Simulation summary

formula  space group  functional  remark  mixing enthalpy with respect to R-3m Ni3Cu and R-3m Co3Cu [meV/atom]
Cu2NiCo5  P2/m  GGA-PBE  doubtful: it includes the strain energy of another functional's geometry  11.19